Relaxed structures from a DFT study of one Ca atom on free-standing pristine monolayer 1T-ZrS2

They can include metastable forms and reference structures, such as a clean host or a free molecule. Learned potentials proposed many of the starting structures, and made any amorphous part.

A slab (CaS32Zr16), relaxed in r2SCAN+rVV10:
49
Lattice="14.7135 0 0 -7.3568 12.7423 0 0 0 17" pbc="T T F"
S 0.952 2.668 6.294
S 4.631 2.674 6.349
S 11.92 2.667 6.293
S -0.921 5.837 6.334
S 6.437 5.801 6.348
S -2.766 9.029 6.335
S 0.921 9.028 6.332
S 4.603 8.992 6.291
S 8.269 8.991 6.294
S -4.573 12.235 6.293
S 2.73 12.236 6.29
S 6.437 12.213 6.28
S 8.238 2.676 6.35
S 2.775 5.829 6.363
S 10.092 5.831 6.366
S -0.923 12.237 6.364
Zr -0.921 1.655 7.622
Zr -6.388 11.12 7.621
Zr 4.544 11.121 7.619
Zr 2.826 1.635 7.747
Zr 10.043 1.634 7.745
Zr 6.434 7.883 7.746
Zr 6.435 1.592 7.85
Zr -2.767 4.793 7.779
Zr 0.924 4.794 7.785
Zr 4.592 4.781 7.842
Zr 8.278 4.782 7.849
Zr -4.591 7.955 7.785
Zr -0.923 7.965 7.767
Zr 2.749 7.955 7.779
Zr 0.902 11.148 7.778
Zr -2.747 11.15 7.781
S 0.907 0.526 9.205
S 11.964 0.526 9.204
S -0.923 3.672 9.191
S -2.76 6.902 9.236
S 0.919 6.905 9.236
S -4.64 10.113 9.192
S -0.92 10.09 9.235
S 2.796 10.112 9.188
S 6.434 10.101 9.204
S 4.57 0.526 9.256
S 8.301 0.525 9.253
S 2.74 3.7 9.255
S 6.433 3.719 9.283
S 10.133 3.698 9.254
S 4.603 6.928 9.252
S 8.266 6.929 9.256
Ca 6.434 12.212 10.72

A slab (CaS32Zr16), relaxed in r2SCAN+rVV10:
49
Lattice="14.7135 0 0 -7.3568 12.7423 0 0 0 17" pbc="T T F"
S 8.274 8.954 6.23
S -4.541 12.257 6.215
S 6.375 12.257 6.217
S 0.917 2.652 6.328
S 4.645 2.674 6.342
S 11.904 2.674 6.343
S -0.939 5.832 6.335
S 2.773 5.833 6.336
S 6.449 5.796 6.338
S 10.099 5.795 6.339
S -2.766 9.03 6.329
S 0.918 9.044 6.331
S 4.601 9.03 6.33
S -0.89 12.256 6.328
S 2.725 12.256 6.328
S 8.274 2.662 6.407
Zr -6.439 11.153 7.384
Zr 2.814 1.64 7.708
Zr 13.734 1.639 7.713
Zr 6.42 7.889 7.714
Zr 10.129 7.889 7.715
Zr -2.684 11.174 7.712
Zr 4.52 11.174 7.712
Zr -2.757 4.78 7.826
Zr 0.918 4.787 7.757
Zr 4.592 4.781 7.826
Zr -0.91 7.962 7.758
Zr 2.745 7.962 7.76
Zr 0.918 11.148 7.811
Zr 6.456 1.602 7.856
Zr 10.092 1.602 7.855
Zr 8.274 4.755 7.865
S 0.918 0.46 9.145
S -4.659 10.128 9.146
S 6.495 10.128 9.146
S 4.554 0.507 9.213
S 11.993 0.506 9.215
S -0.907 3.682 9.233
S 2.742 3.682 9.231
S -2.779 6.932 9.228
S 0.917 6.902 9.212
S 4.614 6.931 9.228
S 8.274 6.952 9.218
S -0.954 10.089 9.228
S 2.789 10.09 9.229
S 8.274 0.514 9.298
S 6.425 3.718 9.307
S 10.124 3.718 9.307
Ca 8.274 11.144 10.785

A slab (CaS32Zr16), relaxed in r2SCAN+rVV10:
49
Lattice="14.7135 0 0 -7.3568 12.7423 0 0 0 17" pbc="T T F"
S 0.843 2.69 6.299
S 4.588 2.688 6.292
S 11.878 2.697 6.35
S 2.716 5.858 6.333
S -2.81 9.013 6.3
S 8.24 9.012 6.29
S 0.873 9.051 6.333
S 4.56 9.051 6.335
S -4.639 12.235 6.279
S -0.937 12.261 6.294
S 6.365 12.258 6.293
S 8.27 2.7 6.357
S 10.069 5.822 6.354
S -0.982 5.851 6.364
S 6.417 5.85 6.367
S 2.716 12.259 6.365
Zr 2.72 1.676 7.623
Zr -2.743 11.142 7.619
Zr 8.187 11.143 7.618
Zr 6.469 1.656 7.743
Zr 10.078 7.904 7.746
Zr 13.685 1.657 7.75
Zr 0.874 4.814 7.784
Zr 4.563 4.817 7.781
Zr -0.947 7.972 7.785
Zr 2.719 7.986 7.765
Zr 6.387 7.978 7.779
Zr 0.9 11.168 7.784
Zr 4.547 11.17 7.781
Zr 10.079 1.612 7.853
Zr 8.235 4.804 7.855
Zr 11.921 4.802 7.851
S 0.891 0.546 9.207
S 4.549 0.546 9.203
S 2.721 3.693 9.193
S 0.884 6.926 9.235
S 4.562 6.925 9.237
S -4.636 10.124 9.204
S -0.998 10.134 9.191
S 2.722 10.11 9.237
S 6.44 10.133 9.192
S 8.211 0.548 9.256
S 11.943 0.546 9.255
S -0.937 3.721 9.258
S 6.38 3.717 9.256
S 10.078 3.739 9.289
S -2.805 6.952 9.258
S 8.247 6.952 9.253
Ca -4.638 12.234 10.721

A slab (CaS32Zr16), relaxed in r2SCAN+rVV10:
49
Lattice="14.7135 0 0 -7.3568 12.7423 0 0 0 17" pbc="T T F"
Ca 4.592 11.153 6.215
S -0.911 5.837 7.692
S 10.099 5.837 7.695
S -2.763 9.042 7.696
S 0.896 2.628 7.77
S 8.291 2.627 7.771
S 11.951 2.606 7.783
S 4.595 2.656 7.786
S 2.77 5.874 7.77
S 6.42 5.874 7.768
S 0.96 9.052 7.783
S 8.23 9.051 7.785
S -4.635 12.21 7.769
S -0.889 12.212 7.771
S 4.597 9.101 7.857
S 2.821 12.176 7.857
S 6.371 12.174 7.857
Zr -2.763 4.803 9.135
Zr -4.58 7.954 9.142
Zr -0.944 7.955 9.137
Zr 2.765 1.597 9.242
Zr 6.425 1.601 9.239
Zr 0.922 4.779 9.178
Zr 4.597 4.769 9.239
Zr 8.271 4.779 9.181
Zr -2.761 11.155 9.182
Zr -0.907 1.669 9.286
Zr 10.096 1.671 9.287
Zr 2.701 7.917 9.287
Zr 6.493 7.914 9.288
Zr -6.367 11.125 9.287
Zr 0.843 11.127 9.284
Zr 4.597 11.151 9.621
S -2.758 6.901 10.59
S 0.914 0.529 10.67
S 4.597 0.514 10.667
S 8.279 0.529 10.669
S 2.743 3.726 10.665
S 6.45 3.726 10.666
S -0.935 3.766 10.659
S 10.132 3.765 10.665
S 0.869 6.889 10.66
S 4.597 6.907 10.67
S 8.326 6.89 10.663
S -0.953 10.05 10.665
S -4.564 10.05 10.664
S 11.957 0.608 10.778
S 2.693 10.047 10.778
S 6.502 10.05 10.785

A slab (CaS32Zr16), relaxed in r2SCAN+rVV10:
49
Lattice="14.7135 0 0 -7.3568 12.7423 0 0 0 17" pbc="T T F"
Ca 11.954 0.533 6.279
S -0.93 5.815 7.747
S 10.122 5.816 7.749
S -2.762 9.027 7.718
S 0.936 9.046 7.746
S 8.257 9.046 7.749
S -4.626 12.219 7.746
S -0.897 12.22 7.745
S 0.878 2.633 7.811
S 8.314 2.634 7.811
S 11.953 2.643 7.799
S 4.596 2.655 7.765
S 2.755 5.842 7.763
S 6.438 5.842 7.765
S 4.597 9.073 7.809
S 2.767 12.219 7.795
S 6.425 12.22 7.796
Zr 2.772 1.594 9.219
Zr 6.421 1.595 9.219
Zr 0.928 4.793 9.22
Zr 4.595 4.779 9.23
Zr 8.264 4.791 9.221
Zr -0.918 7.965 9.152
Zr 2.753 7.954 9.219
Zr 6.44 7.953 9.222
Zr 10.11 7.965 9.156
Zr -2.76 11.155 9.154
Zr -2.761 4.861 9.258
Zr -6.369 11.109 9.256
Zr 0.848 11.11 9.253
Zr -0.868 1.624 9.381
Zr 10.061 1.624 9.38
Zr 4.596 11.092 9.379
S 4.596 0.508 10.638
S -2.76 6.943 10.65
S 0.898 6.914 10.636
S 8.293 6.913 10.638
S 0.945 0.508 10.707
S 8.247 0.507 10.706
S 11.952 0.531 10.721
S 2.754 3.715 10.666
S 6.437 3.714 10.666
S 10.121 3.75 10.711
S -0.929 3.751 10.709
S 4.595 6.905 10.665
S -4.566 10.067 10.654
S -0.955 10.066 10.652
S 2.723 10.074 10.708
S 6.467 10.074 10.71
